{"formula": "gaseous Cu(hfac)", "case": "name: (hexafluoroacetylacetonato)copper", "xc": "G0W0@ωB97X-D3(BJ)//ωB97X-D3(BJ)", "remark": "not checked against measurements", "binding energy of the occupied level numbered 7 from the HOMO, degenerate sets counted once [eV]": 12.4, "binding energy of the occupied level numbered 8 from the HOMO, degenerate sets counted once [eV]": 14.2, "binding energy of the occupied level numbered 9 from the HOMO, degenerate sets counted once [eV]": 14.7, "binding energy of the occupied level numbered 10 from the HOMO, degenerate sets counted once [eV]": 15.1, "binding energy of the occupied level numbered 11 from the HOMO, degenerate sets counted once [eV]": 15.4, "binding energy of the occupied level numbered 12 from the HOMO, degenerate sets counted once [eV]": 15.9}
{"formula": "gaseous BMe(OtBu)", "case": "name: (tert-butoxo)(methyl)boron", "xc": "G0W0@ωB97X-D3(BJ)//ωB97X-D3(BJ)", "remark": "not checked against measurements", "binding energy of the occupied level numbered 7 from the HOMO, degenerate sets counted once [eV]": 13.4, "binding energy of the occupied level numbered 8 from the HOMO, degenerate sets counted once [eV]": 13.4, "binding energy of the occupied level numbered 9 from the HOMO, degenerate sets counted once [eV]": 14.0, "binding energy of the occupied level numbered 10 from the HOMO, degenerate sets counted once [eV]": 14.3, "binding energy of the occupied level numbered 11 from the HOMO, degenerate sets counted once [eV]": 14.3, "binding energy of the occupied level numbered 12 from the HOMO, degenerate sets counted once [eV]": 14.7}
{"formula": "gaseous WCl2Br3", "case": "name: tribromodichlorotungsten", "xc": "G0W0@ωB97X-D3(BJ)//ωB97X-D3(BJ)", "remark": "not checked against measurements", "binding energy of the occupied level numbered 7 from the HOMO, degenerate sets counted once [eV]": 11.5, "binding energy of the occupied level numbered 8 from the HOMO, degenerate sets counted once [eV]": 12.4, "binding energy of the occupied level numbered 9 from the HOMO, degenerate sets counted once [eV]": 12.7, "binding energy of the occupied level numbered 10 from the HOMO, degenerate sets counted once [eV]": 13.1, "binding energy of the occupied level numbered 11 from the HOMO, degenerate sets counted once [eV]": 13.5, "binding energy of the occupied level numbered 12 from the HOMO, degenerate sets counted once [eV]": 13.6}
{"formula": "gaseous GeCl2(thf)", "case": "name: dichloro(tetrahydrofuran)germanium", "xc": "G0W0@ωB97X-D3(BJ)//ωB97X-D3(BJ)", "binding energy of the occupied level numbered 7 from the HOMO, degenerate sets counted once [eV]": 12.4, "binding energy of the occupied level numbered 8 from the HOMO, degenerate sets counted once [eV]": 13.1, "binding energy of the occupied level numbered 9 from the HOMO, degenerate sets counted once [eV]": 13.1, "binding energy of the occupied level numbered 10 from the HOMO, degenerate sets counted once [eV]": 13.5, "binding energy of the occupied level numbered 11 from the HOMO, degenerate sets counted once [eV]": 13.7, "binding energy of the occupied level numbered 12 from the HOMO, degenerate sets counted once [eV]": 15.0}
{"formula": "gaseous Hf(NMe2)3(NEtMe)", "case": "name: tris(dimethylamido)(ethylmethylamido)hafnium", "xc": "G0W0@ωB97X-D3(BJ)//ωB97X-D3(BJ)", "remark": "not checked against measurements", "binding energy of the occupied level numbered 7 from the HOMO, degenerate sets counted once [eV]": 12.5, "binding energy of the occupied level numbered 8 from the HOMO, degenerate sets counted once [eV]": 12.8, "binding energy of the occupied level numbered 9 from the HOMO, degenerate sets counted once [eV]": 13.2, "binding energy of the occupied level numbered 10 from the HOMO, degenerate sets counted once [eV]": 13.5, "binding energy of the occupied level numbered 11 from the HOMO, degenerate sets counted once [eV]": 14.3, "binding energy of the occupied level numbered 12 from the HOMO, degenerate sets counted once [eV]": 14.7}
{"formula": "gaseous SiF2(OEt)", "case": "name: ethoxodifluorosilicon", "xc": "G0W0@ωB97X-D3(BJ)//ωB97X-D3(BJ)", "remark": "not checked against measurements", "binding energy of the occupied level numbered 7 from the HOMO, degenerate sets counted once [eV]": 15.0, "binding energy of the occupied level numbered 8 from the HOMO, degenerate sets counted once [eV]": 15.6, "binding energy of the occupied level numbered 9 from the HOMO, degenerate sets counted once [eV]": 15.9, "binding energy of the occupied level numbered 10 from the HOMO, degenerate sets counted once [eV]": 16.2, "binding energy of the occupied level numbered 11 from the HOMO, degenerate sets counted once [eV]": 16.6, "binding energy of the occupied level numbered 12 from the HOMO, degenerate sets counted once [eV]": 17.1}
{"formula": "gaseous GeCl2(OH)2", "case": "name: dichlorodihydroxygermane", "xc": "G0W0@ωB97X-D3(BJ)//ωB97X-D3(BJ)", "binding energy of the occupied level numbered 7 from the HOMO, degenerate sets counted once [eV]": 14.4, "binding energy of the occupied level numbered 8 from the HOMO, degenerate sets counted once [eV]": 14.9, "binding energy of the occupied level numbered 9 from the HOMO, degenerate sets counted once [eV]": 16.8, "binding energy of the occupied level numbered 10 from the HOMO, degenerate sets counted once [eV]": 17.4, "binding energy of the occupied level numbered 11 from the HOMO, degenerate sets counted once [eV]": 19.9}
{"formula": "gaseous TaEtCl4", "case": "name: tetrachloro(ethyl)tantalum", "xc": "G0W0@ωB97X-D3(BJ)//ωB97X-D3(BJ)", "remark": "not checked against measurements", "binding energy of the occupied level numbered 7 from the HOMO, degenerate sets counted once [eV]": 13.0, "binding energy of the occupied level numbered 8 from the HOMO, degenerate sets counted once [eV]": 13.4, "binding energy of the occupied level numbered 9 from the HOMO, degenerate sets counted once [eV]": 13.4, "binding energy of the occupied level numbered 10 from the HOMO, degenerate sets counted once [eV]": 13.8, "binding energy of the occupied level numbered 11 from the HOMO, degenerate sets counted once [eV]": 13.8, "binding energy of the occupied level numbered 12 from the HOMO, degenerate sets counted once [eV]": 14.1}
{"formula": "gaseous CuS", "case": "name: copper monosulfide", "xc": "G0W0@ωB97X-D3(BJ)//ωB97X-D3(BJ)", "remark": "not checked against measurements", "binding energy of the occupied level numbered 7 from the HOMO, degenerate sets counted once [eV]": 11.5, "binding energy of the occupied level numbered 8 from the HOMO, degenerate sets counted once [eV]": 11.7, "binding energy of the occupied level numbered 9 from the HOMO, degenerate sets counted once [eV]": 11.7, "binding energy of the occupied level numbered 10 from the HOMO, degenerate sets counted once [eV]": 19.6, "binding energy of the occupied level numbered 11 from the HOMO, degenerate sets counted once [eV]": 20.7}
{"formula": "gaseous TaF4(NHtBu)", "case": "name: (tert-butylamido)tetrafluorotantalum", "xc": "G0W0@ωB97X-D3(BJ)//ωB97X-D3(BJ)", "remark": "not checked against measurements", "binding energy of the occupied level numbered 7 from the HOMO, degenerate sets counted once [eV]": 14.3, "binding energy of the occupied level numbered 8 from the HOMO, degenerate sets counted once [eV]": 14.4, "binding energy of the occupied level numbered 9 from the HOMO, degenerate sets counted once [eV]": 14.8, "binding energy of the occupied level numbered 10 from the HOMO, degenerate sets counted once [eV]": 14.9, "binding energy of the occupied level numbered 11 from the HOMO, degenerate sets counted once [eV]": 15.0, "binding energy of the occupied level numbered 12 from the HOMO, degenerate sets counted once [eV]": 15.3}
{"formula": "gaseous GeCl2(PMe3)", "case": "name: dichloro(trimethylphosphine)germanium", "xc": "G0W0@ωB97X-D3(BJ)//ωB97X-D3(BJ)", "binding energy of the occupied level numbered 7 from the HOMO, degenerate sets counted once [eV]": 12.1, "binding energy of the occupied level numbered 8 from the HOMO, degenerate sets counted once [eV]": 13.0, "binding energy of the occupied level numbered 9 from the HOMO, degenerate sets counted once [eV]": 14.6, "binding energy of the occupied level numbered 10 from the HOMO, degenerate sets counted once [eV]": 15.1, "binding energy of the occupied level numbered 11 from the HOMO, degenerate sets counted once [eV]": 15.6, "binding energy of the occupied level numbered 12 from the HOMO, degenerate sets counted once [eV]": 15.8}
{"formula": "gaseous Zr(NMe2)3", "case": "name: tris(dimethylamido)zirconium", "xc": "G0W0@ωB97X-D3(BJ)//ωB97X-D3(BJ)", "remark": "not checked against measurements", "binding energy of the occupied level numbered 7 from the HOMO, degenerate sets counted once [eV]": 13.7, "binding energy of the occupied level numbered 8 from the HOMO, degenerate sets counted once [eV]": 14.9, "binding energy of the occupied level numbered 9 from the HOMO, degenerate sets counted once [eV]": 15.2, "binding energy of the occupied level numbered 10 from the HOMO, degenerate sets counted once [eV]": 15.3, "binding energy of the occupied level numbered 11 from the HOMO, degenerate sets counted once [eV]": 16.0, "binding energy of the occupied level numbered 12 from the HOMO, degenerate sets counted once [eV]": 19.7}
{"formula": "gaseous SiF4(py)", "case": "name: tetrafluoro(pyridine)silicon", "xc": "G0W0@ωB97X-D3(BJ)//ωB97X-D3(BJ)", "binding energy of the occupied level numbered 7 from the HOMO, degenerate sets counted once [eV]": 15.0, "binding energy of the occupied level numbered 8 from the HOMO, degenerate sets counted once [eV]": 15.1, "binding energy of the occupied level numbered 9 from the HOMO, degenerate sets counted once [eV]": 15.6, "binding energy of the occupied level numbered 10 from the HOMO, degenerate sets counted once [eV]": 15.7, "binding energy of the occupied level numbered 11 from the HOMO, degenerate sets counted once [eV]": 15.8, "binding energy of the occupied level numbered 12 from the HOMO, degenerate sets counted once [eV]": 16.2}
{"formula": "gaseous BCl3(PMe3)", "case": "name: trichloro(trimethylphosphine)boron", "xc": "G0W0@ωB97X-D3(BJ)//ωB97X-D3(BJ)", "binding energy of the occupied level numbered 7 from the HOMO, degenerate sets counted once [eV]": 13.8, "binding energy of the occupied level numbered 8 from the HOMO, degenerate sets counted once [eV]": 14.8, "binding energy of the occupied level numbered 9 from the HOMO, degenerate sets counted once [eV]": 15.4, "binding energy of the occupied level numbered 10 from the HOMO, degenerate sets counted once [eV]": 15.9, "binding energy of the occupied level numbered 11 from the HOMO, degenerate sets counted once [eV]": 16.1, "binding energy of the occupied level numbered 12 from the HOMO, degenerate sets counted once [eV]": 16.8}
{"formula": "gaseous TaO2Br", "case": "name: bromodioxotantalum", "xc": "G0W0@ωB97X-D3(BJ)//ωB97X-D3(BJ)", "remark": "not checked against measurements", "binding energy of the occupied level numbered 7 from the HOMO, degenerate sets counted once [eV]": 13.2, "binding energy of the occupied level numbered 8 from the HOMO, degenerate sets counted once [eV]": 13.6, "binding energy of the occupied level numbered 9 from the HOMO, degenerate sets counted once [eV]": 24.1, "binding energy of the occupied level numbered 10 from the HOMO, degenerate sets counted once [eV]": 27.8}
{"formula": "gaseous SiCl2(PMe3)", "case": "name: dichloro(trimethylphosphine)silicon", "xc": "G0W0@ωB97X-D3(BJ)//ωB97X-D3(BJ)", "binding energy of the occupied level numbered 7 from the HOMO, degenerate sets counted once [eV]": 12.5, "binding energy of the occupied level numbered 8 from the HOMO, degenerate sets counted once [eV]": 13.1, "binding energy of the occupied level numbered 9 from the HOMO, degenerate sets counted once [eV]": 14.6, "binding energy of the occupied level numbered 10 from the HOMO, degenerate sets counted once [eV]": 15.2, "binding energy of the occupied level numbered 11 from the HOMO, degenerate sets counted once [eV]": 15.4, "binding energy of the occupied level numbered 12 from the HOMO, degenerate sets counted once [eV]": 15.9}
{"formula": "gaseous GeCl2I", "case": "name: dichloroiodogermyl radical", "xc": "G0W0@ωB97X-D3(BJ)//ωB97X-D3(BJ)", "remark": "not checked against measurements", "binding energy of the occupied level numbered 7 from the HOMO, degenerate sets counted once [eV]": 12.8, "binding energy of the occupied level numbered 8 from the HOMO, degenerate sets counted once [eV]": 13.2, "binding energy of the occupied level numbered 9 from the HOMO, degenerate sets counted once [eV]": 13.6, "binding energy of the occupied level numbered 10 from the HOMO, degenerate sets counted once [eV]": 13.8, "binding energy of the occupied level numbered 11 from the HOMO, degenerate sets counted once [eV]": 14.2, "binding energy of the occupied level numbered 12 from the HOMO, degenerate sets counted once [eV]": 17.2}
{"formula": "gaseous NCl2", "case": "name: nitrogen dichloride", "xc": "G0W0@ωB97X-D3(BJ)//ωB97X-D3(BJ)", "remark": "not checked against measurements", "binding energy of the occupied level numbered 7 from the HOMO, degenerate sets counted once [eV]": 15.3, "binding energy of the occupied level numbered 8 from the HOMO, degenerate sets counted once [eV]": 15.6, "binding energy of the occupied level numbered 9 from the HOMO, degenerate sets counted once [eV]": 15.9, "binding energy of the occupied level numbered 10 from the HOMO, degenerate sets counted once [eV]": 16.7, "binding energy of the occupied level numbered 11 from the HOMO, degenerate sets counted once [eV]": 17.0, "binding energy of the occupied level numbered 12 from the HOMO, degenerate sets counted once [eV]": 21.7}
{"formula": "gaseous VO2(OH)", "case": "name: hydroxodioxovanadium", "xc": "G0W0@ωB97X-D3(BJ)//ωB97X-D3(BJ)", "remark": "not checked against measurements", "binding energy of the occupied level numbered 7 from the HOMO, degenerate sets counted once [eV]": 14.4, "binding energy of the occupied level numbered 8 from the HOMO, degenerate sets counted once [eV]": 17.6, "binding energy of the occupied level numbered 9 from the HOMO, degenerate sets counted once [eV]": 28.3, "binding energy of the occupied level numbered 10 from the HOMO, degenerate sets counted once [eV]": 31.2}
{"formula": "gaseous Nb(OH)", "case": "name: hydroxoniobium", "xc": "G0W0@ωB97X-D3(BJ)//ωB97X-D3(BJ)", "remark": "not checked against measurements", "binding energy of the occupied level numbered 7 from the HOMO, degenerate sets counted once [eV]": 29.6, "binding energy of the occupied level numbered 8 from the HOMO, degenerate sets counted once [eV]": 37.6, "binding energy of the occupied level numbered 9 from the HOMO, degenerate sets counted once [eV]": 38.4, "binding energy of the occupied level numbered 10 from the HOMO, degenerate sets counted once [eV]": 39.4}
{"formula": "gaseous WPhCl5", "case": "name: pentachloro(phenyl)tungsten", "xc": "G0W0@ωB97X-D3(BJ)//ωB97X-D3(BJ)", "remark": "not checked against measurements", "binding energy of the occupied level numbered 7 from the HOMO, degenerate sets counted once [eV]": 12.5, "binding energy of the occupied level numbered 8 from the HOMO, degenerate sets counted once [eV]": 12.6, "binding energy of the occupied level numbered 9 from the HOMO, degenerate sets counted once [eV]": 12.9, "binding energy of the occupied level numbered 10 from the HOMO, degenerate sets counted once [eV]": 13.1, "binding energy of the occupied level numbered 11 from the HOMO, degenerate sets counted once [eV]": 13.4, "binding energy of the occupied level numbered 12 from the HOMO, degenerate sets counted once [eV]": 13.6}
{"formula": "gaseous AsHCl2", "case": "name: dichloroarsine", "xc": "G0W0@ωB97X-D3(BJ)//ωB97X-D3(BJ)", "remark": "not checked against measurements", "binding energy of the occupied level numbered 7 from the HOMO, degenerate sets counted once [eV]": 20.2, "binding energy of the occupied level numbered 8 from the HOMO, degenerate sets counted once [eV]": 25.3, "binding energy of the occupied level numbered 9 from the HOMO, degenerate sets counted once [eV]": 26.3}
{"formula": "gaseous Zn(allyl)", "case": "name: (allyl)zinc", "xc": "G0W0@ωB97X-D3(BJ)//ωB97X-D3(BJ)", "remark": "not checked against measurements", "binding energy of the occupied level numbered 7 from the HOMO, degenerate sets counted once [eV]": 13.2, "binding energy of the occupied level numbered 8 from the HOMO, degenerate sets counted once [eV]": 14.5, "binding energy of the occupied level numbered 9 from the HOMO, degenerate sets counted once [eV]": 15.8, "binding energy of the occupied level numbered 10 from the HOMO, degenerate sets counted once [eV]": 16.6, "binding energy of the occupied level numbered 11 from the HOMO, degenerate sets counted once [eV]": 16.6, "binding energy of the occupied level numbered 12 from the HOMO, degenerate sets counted once [eV]": 16.7}
{"formula": "gaseous IrCp(CO)2", "case": "name: dicarbonyl(cyclopentadienyl)iridium", "xc": "G0W0@ωB97X-D3(BJ)//ωB97X-D3(BJ)", "remark": "not checked against measurements", "binding energy of the occupied level numbered 7 from the HOMO, degenerate sets counted once [eV]": 13.8, "binding energy of the occupied level numbered 8 from the HOMO, degenerate sets counted once [eV]": 14.3, "binding energy of the occupied level numbered 9 from the HOMO, degenerate sets counted once [eV]": 14.7, "binding energy of the occupied level numbered 10 from the HOMO, degenerate sets counted once [eV]": 15.1, "binding energy of the occupied level numbered 11 from the HOMO, degenerate sets counted once [eV]": 15.6, "binding energy of the occupied level numbered 12 from the HOMO, degenerate sets counted once [eV]": 16.1}